PBE predicts that a 2D sheet of Ge1 Sb2 Se2 Te2 in #160 (1 ML) (remark: doubtful) has an ionization potential (IP) of 4.59 eV.